r2SCAN + SOC gives MnPd6Cu in Fm-3m a Mn orbital moment for magnetization along [1 1 −1] of 0.016 μ_B, a Pd orbital moment for magnetization along [1 1 −1] of 0.003 μ_B and a Mn orbital moment for magnetization along [1 −1 0] of 0.017 μ_B. r2SCAN + SOC predicts that BaSrOTe in P4/nmm has an intrinsic electrical conductivity divided by the relaxation time at 900 K of 0.00010 ×10¹⁸ per Ω m s. r2SCAN with HSE06 band edges predicts that a Ti interstitial in normal spinel magnesium orthotitanate has a (+/0) level relative to the valence band maximum of 4.86 eV, a (+/0) level's depth below the conduction band minimum of 1.44 eV, a (0/-) level relative to the valence band maximum of 5.49 eV and a (0/-) level's depth below the conduction band minimum of 0.81 eV. r2SCAN+rVV10 gives SrYAuTe2Se in Cmcm an electric field gradient (EFG) V_zz at gold nuclei of -5.39 ×10²¹ V/m², an EFG asymmetry parameter η at the Au site of 0.71, a magnitude of the Au quadrupole coupling constant of 71.3 MHz and a highest-frequency Au NQR line of 38.6 MHz. DD-RSH-CAM gives Ga-site vanadium in indium gallium zinc oxide in R3m (remark: this method failed its lab check on such levels) a (2+/+) level relative to the valence band maximum of 1.52 eV and a (2+/+) level's depth below the conduction band minimum of 2.94 eV. DFT (r2SCAN) predicts that NiAuF in Cmc2_1 has a Weiss temperature of 61 K. r2SCAN+rVV10 gives La3AuN in P4/mbm an electric field gradient (EFG) V_zz at gold nuclei of -12.6 ×10²¹ V/m², an EFG asymmetry parameter η at the Au site of 0.59, a magnitude of the Au quadrupole coupling constant of 167 MHz and a highest-frequency Au NQR line of 88.0 MHz. DFT (r2SCAN) gives VRhIrGa in I-4m2 an electric field gradient (EFG) V_zz at iridium nuclei of 8.06 ×10²¹ V/m², an EFG asymmetry parameter η at the Ir site of 0.03, a magnitude of the Ir quadrupole coupling constant of 159 MHz and a highest-frequency Ir NQR line of 79.5 MHz. r2SCAN+rVV10 gives SiO2(100) (I-42d) covered by TlF(100) a work of separation per unit area of 0.15 J m-2, a shortest interatomic distance across the interface of 3.24 Å and an interfacial dipole of 0.05 eV. DFT (r2SCAN) gives FePt2Ag in R-3m an electric field gradient (EFG) V_zz at platinum nuclei of 11.1 ×10²¹ V/m² and an EFG asymmetry parameter η at the Pt site of 0.00. DFT (r2SCAN) predicts that TiIrPtAl in I-4m2 has a magnitude of the Ir quadrupole coupling constant of 151 MHz, a highest-frequency Ir NQR line of 75.7 MHz, an electric field gradient (EFG) V_zz at platinum nuclei of 2.09 ×10²¹ V/m² and an EFG asymmetry parameter η at the Pt site of 0.00. GW (G₀W₀@r2SCAN) gives skutterudite ThOs4As12 a calculated smallest direct gap of 1.04 eV and a calculated minimum direct band gap with spin-orbit coupling of 0.85 eV. r2SCAN + SOC predicts that Ca2Ta2VO8 in C2/c has a magnetocrystalline anisotropy coefficient of 0.085 MJ/m³ and a MAE of 0.085 meV per magnetic atom. DFT (r2SCAN) gives LaY2MgC in P4/mmm a (ρλ)_max (worst transport axis) of 43.2 ×10⁻¹⁶ Ω m². HSE06 + SOC gives grumiplucite (Bi2HgS4) a S (undoped, highest-σ direction, 600 K) of -480 μV/K, a thermoelectric power of the undoped crystal along its second-best conducting axis at 600 K of -958 μV/K, an intrinsic thermopower along the third most conductive direction at 600 K of 140 μV/K and an intrinsic thermopower along the third most conductive direction at 900 K of 24 μV/K. r2SCAN+U gives CoFeTa4O12 in Cmmm an rms displacement of Co along the a axis at 298 K of 0.078 Å, an rms vibrational amplitude of Co in the b direction at 298 K of 0.074 Å, a Co c-axis RMS displacement at 298 K of 0.063 Å, an rms displacement of Fe along the a axis at 298 K of 0.075 Å, an rms vibrational amplitude of Fe in the b direction at 298 K of 0.077 Å and a Fe c-axis RMS displacement at 298 K of 0.068 Å. r2SCAN+rVV10 predicts that Tl(0001) in contact with β-silicon nitride-structured Si3N4(0001) (remark: this method failed its lab check) has a contact angle of 72 °. r2SCAN with HSE06 band edges gives Ho-site vanadium in Ho2Si4CN6 in P2_1/c (lattice site 4e (0.16, 0.09, 0.42), growth environment where the defect forms most readily) an E_f(q = +2, E_F = E_VBM) of 0.07 eV. r2SCAN+U predicts that trivanadium heptoxide in P2_1 has a V–O nearest-neighbor distance of 1.67 Å. DD-RSH-CAM gives Bi-site C in Sr2MgBiSb in Cmc2_1 (remark: further charges may be stable) a (0/-) level relative to the valence band maximum of 0.50 eV and a (0/-) level's depth below the conduction band minimum of 0.75 eV. DFT (r2SCAN) gives recoil-free γ-ray resonance absorption by gold-197 in lithium tetrafluoroaurate in C2/c an Au Mössbauer ΔE_Q of -2.38 mm/s, an electric field gradient (EFG) V_zz at gold nuclei of -22.3 ×10²¹ V/m² and an EFG asymmetry parameter η at the Au site of 0.22. GW (G₀W₀@r2SCAN) predicts that BaErCuS3 in Cmcm (remark: 4f levels left out) has a calculated smallest direct gap of 2.64 eV. r2SCAN + SOC gives Mn3Rh4Sn in I4/mmm a m_orb(Rh) for M ∥ c of 0.007 μ_B, a m_orb(Sn) for M ∥ c of 0.003 μ_B, an orbital contribution to the Rh magnetic moment with spins oriented along the a axis of 0.006 μ_B and an orbital contribution to the Sn magnetic moment with spins oriented along the a axis of 0.003 μ_B. r2SCAN + SOC gives FePd5Ag2 in I4/mmm a m_orb(Fe) for M ∥ c of 0.055 μ_B and an orbital contribution to the Fe magnetic moment with spins oriented along the a axis of 0.064 μ_B. DFT (r2SCAN) gives LaEu3V4O16 in C222 an electron occupation of the 4f subshell per europium atom of 6.1, a DOS-weighted average of E − E_VBM over occupied Eu 4f states of -0.91 eV, an electron occupation of the 3d subshell per vanadium atom of 2.9, a DOS-weighted average of E − E_VBM over occupied V 3d states of -3.10 eV, an electron occupation of the 2p subshell per oxygen atom of 4.7 and a DOS-weighted average of E − E_VBM over occupied O 2p states of -2.05 eV. r2SCAN + SOC gives La2Ni9In in Cmmm a La orbital magnetic moment (spin quantization axis along b) of -0.005 μ_B. r2SCAN+rVV10 predicts that cerium antimonide in P4/mmm has a plasma frequency of 3.32 eV, a root-mean-square Fermi velocity of 4.19 ×10⁵ m/s, a ρλ of 20.5 ×10⁻¹⁶ Ω m², a lowest Drude plasma frequency of 2.15 eV, a highest plasma frequency ω_p in any direction of 4.88 eV and a ρ × λ (best axis) of 10.3 ×10⁻¹⁶ Ω m². DFT (r2SCAN) gives scheelite-type scandium vanadate a hole polaron effective mass of 7.4 m0. DFT (r2SCAN) gives VMnIrZn in F-43m a universal anisotropy index A^U of 14. DFT (r2SCAN) gives Zr4AuGeC2 in P-6m2 an electric field gradient (EFG) V_zz at gold nuclei of -29.7 ×10²¹ V/m², an EFG asymmetry parameter η at the Au site of 0.00, a magnitude of the Au quadrupole coupling constant of 393 MHz and a highest-frequency Au NQR line of 196 MHz. r2SCAN + SOC predicts that RhSi3P3 in P2_1 has a S (undoped, highest-σ direction, 600 K) of -131 μV/K, a thermoelectric power of the undoped crystal along its second-best conducting axis at 600 K of -104 μV/K and an intrinsic thermopower along the third most conductive direction at 600 K of -351 μV/K. r2SCAN with HSE06 band edges gives Zn on La's site in La2ZnTiO6 in P21/c a (+/-) level relative to the valence band maximum of 0.62 eV.